DFT results

Crystal  Case  Functional  Remark  Initial-state Ga 1s binding-energy shift (relative to its element's mean in the defect-free film) [eV]  Initial-state Ga 1s binding-energy shift (relative to the same atom without the defect) [eV]
amorphous Ga-Zn-O with Ga:Zn = 5:1  Ga atom (bonded to 4 O; 3.81 Å from the defect) at an O vacancy holding one H (charge +1; as H on metal; the missing O was bonded to 3 Ga; nearest metals Ga at 1.6 Å, Ga at 1.9 Å, Ga at 2.3 Å, Ga at 3.2 Å and Ga at 3.6 Å)  r2SCAN meta-GGA  not checked against measurements; a learned potential made the glass; includes a lasting rearrangement of the glass; without the cell's charged background, about 0.2 eV higher per unit of positive charge; with the core hole its sign may differ  -0.37  -0.34
amorphous Ga-Zn-O with Ga:Zn = 1:1  Ga atom (bonded to 4 O; 3.94 Å from the defect) at an O vacancy holding one H (charge -1; as H on metal; the missing O was bonded to 1 Ga and 2 Zn; nearest metals Zn at 1.5 Å, Zn at 2.1 Å, Ga at 2.7 Å, Ga at 2.9 Å and Ga at 3.4 Å)  r2SCAN meta-GGA  not checked against measurements; a learned potential made the glass; metals trap two of the electrons; without the cell's charged background, about 0.2 eV higher per unit of positive charge; with the core hole its sign may differ  0.05  0.02
amorphous In-Ga-O with In:Ga = 1:5  Ga atom (bonded to 5 O; 3.17 Å from the defect) at an O vacancy holding one H (charge -1; as H on metal; the missing O was bonded to 1 In and 2 Ga; nearest metals Ga at 1.6 Å, In at 1.7 Å, Ga at 2.2 Å, Ga at 3.3 Å and In at 3.4 Å)  r2SCAN meta-GGA  not checked against measurements; a learned potential made the glass; metals trap two of the electrons, and in HSE06 such forms are almost never as stable as charge +1; includes a lasting rearrangement of the glass; without the cell's charged background, about 0.2 eV higher per unit of positive charge; with the core hole its sign may differ  -0.23  0.01
amorphous In-Ga-Zn oxide (In:Ga:Zn = 2:3:1)  Ga atom (bonded to 4 O; 2.62 Å from the defect) at interstitial H (charge +1; as a hydroxyl; nearest metals Ga at 2.5 Å, Ga at 2.6 Å, Ga at 2.6 Å, Zn at 2.7 Å and In at 2.8 Å)  r2SCAN meta-GGA  not checked against measurements; a learned potential made the glass; without the cell's charged background, about 0.2 eV higher per unit of positive charge; with the core hole its sign may differ  0.21  0.29
amorphous Ga-Zn oxide (Ga:Zn = 2:1)  Ga atom (bonded to 5 O; 3.67 Å from the defect) at an O vacancy holding one H (charge -1; as H on metal; the missing O was bonded to 3 Ga; nearest metals Ga at 1.5 Å, Ga at 1.7 Å, Ga at 2.1 Å, Zn at 3.6 Å and Ga at 3.6 Å)  r2SCAN meta-GGA  not checked against measurements; a learned potential made the glass; metals trap two of the electrons; without the cell's charged background, about 0.2 eV higher per unit of positive charge; with the core hole its sign may differ  -0.47  -0.09
In-Ga-Zn oxide (amorphous, 1:4:1 metal atomic ratio)  Ga atom (bonded to 4 O; 3.79 Å from the defect) at an O vacancy (charge 0; the missing O was bonded to 3 In and 1 Ga; nearest metals Ga at 1.6 Å, In at 1.8 Å, In at 2.6 Å, In at 2.7 Å and Ga at 3.2 Å)  r2SCAN meta-GGA  not checked against measurements; a learned potential made the glass; with the core hole its sign may differ  0.45  -0.04